Si(100) 2×1 with both atoms of every dimer bearing one F, etch step (*Si)2(*SiF)Si• + COF2(g) → (*Si)2(*SiF)SiF + COF(g) (the dangling bond taking F from COF2), surface area of 1.18 nm² per cell | RPBE//r2SCAN+rVV10 (remark: not checked against measurements) | adsorption energy before reaction (negative if bound): 0.15 eV | E_rxn, isolated reactants to isolated products: -0.36 eV | ΔE from separated reactants to adsorbed products, prior to desorption: -0.16 eV | desorption energy (E_des) of the gas-phase product: -0.21 eV
clean (111) surface of iridium, etch step HF(g) → F (on 1 Ir) + H (on 1 Ir) (HF breaking its H-F bond), surface area of 1.02 nm² per cell | RPBE//r2SCAN+rVV10 (remark: not checked against measurements) | adsorption energy before reaction (negative if bound): 0.11 eV | ΔE_rxn (separated reactants → product): 0.27 eV
exposed (100) plane of delta-phase ZnCl2, ligand transfer Cl* + Al(CH3)3 → CH3* + AlCl(CH3)2, which hands CH3 to a top Zn atom (originally bonded to 4 Cl), surface area of 1.82 nm² per cell | HSE06-D3(BJ)//r2SCAN+rVV10 (remark: not checked against measurements) | adsorption energy before reaction (negative if bound): -0.57 eV | E_rxn, isolated reactants to isolated products: 0.49 eV | ΔE from separated reactants to adsorbed products, prior to desorption: -0.14 eV | desorption energy (E_des) of the gas-phase product: 0.63 eV | reaction energy from the separated reactants to the separated products, in the surface's lowest form found: 0.31 eV
OH-terminated α-cristobalite SiO2(101), 4.9 single SiOH/nm², reaction O-Mo(NMe2)3* + H2O → O-Mo(NMe2)2(OH)* + HNMe2 (co-reactant's ligand exchange; following O-H* + Mo(NMe2)4 → O-Mo(NMe2)3* + HNMe2; the grafted Mo is bonded to one O of the surface), A = 1.63 nm² per surface cell | r2SCAN+rVV10 (remark: not checked against measurements) | adsorption energy before reaction (negative if bound): -0.67 eV | energy of reaction between isolated reactants and isolated products: 0.10 eV
otherwise H-covered 4H-SiC(0001), reaction SiHCl3(g) → SiCl3* + H* (dissociative adsorption) at two neighbouring top atoms (bare Si and bare Si), 0.98 nm² cell | HSE06-D3(BJ)//r2SCAN+rVV10 (remark: not checked against measurements; its electronic state is in doubt) | adsorption energy before reaction (negative if bound): -0.49 eV | reaction energy ΔE, separated reactants → product: -3.14 eV
anatase TiO2(001) with a terminal hydroxyl coverage of 4.7 OH/nm², reaction O-H* + MoO2Cl2 → O-MoO2Cl* + HCl (first ligand exchange), A = 1.28 nm² per surface cell | rev-vdW-DF2//r2SCAN+rVV10 (remark: not checked against measurements; a more strongly bound state lies off this path) | adsorption energy before reaction (negative if bound): -0.75 eV
GaN (10-10) surface, otherwise clean, reaction N2H4(g) + H* → N2H3* + H2(g) (exchange with a surface group; the molecule's H atom bonds to the surface group's H atom, and the rest of the molecule stays on the surface) at a surface Ga atom, A = 1.32 nm² per surface cell | rev-vdW-DF2//r2SCAN+rVV10 (remark: not checked against measurements) | adsorption energy before reaction (negative if bound): -2.02 eV | energy of reaction between isolated reactants and isolated products: -1.13 eV | energy of the adsorbed products relative to the separated reactants, before desorption: -1.23 eV | E_des of the gaseous product: 0.11 eV
clean (110) face of InP, reaction Ga(C2H5)3(g) → Ga(C2H5)2* + C2H5* (dissociative adsorption; Ga(C2H5)2 goes to the P atom and C2H5 to the In atom) at two top atoms that surface each other across a trough (bare In and bare P), A = 1.47 nm² per surface cell | HSE06-D3(BJ)//r2SCAN+rVV10 (remark: not checked against measurements) | adsorption energy before reaction (negative if bound): -1.73 eV | reaction energy ΔE, separated reactants → product: -1.58 eV
zinc-blende ZnS(110), with one H2S for each top Zn, a third of them split into SH and H, reaction S-H* + MoO2Cl2 → S-MoO2Cl* + HCl (first ligand exchange), A = 1.22 nm² per surface cell | r2SCAN+rVV10 (remark: not checked against measurements; the reference surface relaxed to a lower form) | adsorption energy before reaction (negative if bound): -0.83 eV | energy of reaction between isolated reactants and isolated products: -0.26 eV | ΔE_rxn from the separated reactants to the separated products, at the most favourable site found: -0.34 eV | energy of the adsorbed products relative to the separated reactants, before desorption: -0.60 eV | E_des of the gaseous product: 0.34 eV
pristine Mo(110) surface, reaction EtSH → SEt* + H* (dissociative adsorption), A = 1.12 nm² per surface cell | RPBE//r2SCAN+rVV10 (remark: not checked against measurements) | adsorption energy before reaction (negative if bound): -0.87 eV | reaction energy ΔE, separated reactants → product: -2.45 eV
Si0.5Ge0.5(100)-(2×1):H (one H per dimer atom), etch step (*GeH)(*Si)2SiH + H2O(g) → (*GeH)(*Si)SiH(OH) + *SiH (H2O breaking the Si-Si back bond), Si site with initial bond lengths Si–H 1.49 Å, Si–Si 2.35 and 2.36 Å, Si–Ge 2.46 Å, cleavage of the 2.36 Å bond, 1.22 nm² surface cell | HSE06-D3(BJ)//r2SCAN+rVV10 (remark: not checked against measurements; one random arrangement of the alloy) | reactant adsorption energy (negative if bound): -0.22 eV | ΔE (separated reactants → product): -0.03 eV | ΔE_r for the best of the sites examined (separated reactants to product): -0.08 eV
otherwise Cl-covered Ge(001)-2×1, reaction Si3H8(g) → Si2H5* + SiH3* (dissociative adsorption) at the two atoms of one dimer (bare Ge and bare Ge), 2.56 nm² cell | rev-vdW-DF2//r2SCAN+rVV10 (remark: not checked against measurements) | adsorption energy before reaction (negative if bound): -0.81 eV | energy of reaction from isolated reactants to product, at the best site identified: -1.91 eV
hydroxylated β-Ga2O3(010) with 5.8 terminal and 5.8 bridging OH/nm², reaction O-H* + InMe2(dmp) → O-InMe(dmp)* + CH4 (first ligand exchange; dmp = 3-dimethylaminopropyl), A = 1.37 nm² per surface cell | HSE06-D3(BJ)//r2SCAN+rVV10 (remark: not checked against measurements) | adsorption energy before reaction (negative if bound): -0.92 eV | ΔE_rxn from the separated reactants to the separated products, at the most favourable site found: -1.70 eV
hydroxylated α-Al2O3(0001), with 5.1 terminal OH and 5.1 bridging OH per nm², reaction O-H* + SiMe3(NMe2) → O-SiMe3* + HNMe2 (first ligand exchange), A = 1.37 nm² per surface cell | HSE06-D3(BJ)//r2SCAN+rVV10 (remark: not checked against measurements) | adsorption energy before reaction (negative if bound): -0.75 eV | energy of reaction between isolated reactants and isolated products: -1.06 eV | energy of the adsorbed products relative to the separated reactants, before desorption: -1.42 eV | E_des of the gaseous product: 0.36 eV
unpassivated TiN(100) surface, reaction ZnEt2 → ZnEt* + Et* (dissociative adsorption), A = 1.16 nm² per surface cell | rev-vdW-DF2//r2SCAN+rVV10 (remark: not checked against measurements) | adsorption energy before reaction (negative if bound): -0.92 eV | reaction energy ΔE, separated reactants → product: -0.33 eV
β-Si3N4(0001) with 6.0 × 10¹⁴ NH2/cm² and 6.0 × 10¹⁴ NH/cm², etch step (*N)2HfF2 + H2O(g) → (*N)HfF2(OH) + *NH (H2O breaking the Hf-N back bond; once the site has reacted with 1 HF; Hf in place of the reacting Si atom; the site also has a dative bond to *NH; the site also has a dative bond to *NH2), simulation cell of 1.50 nm² | RPBE//r2SCAN+rVV10 (remark: not checked against measurements) | reactant adsorption energy (negative if bound): -0.21 eV | ΔE (separated reactants → product): -0.65 eV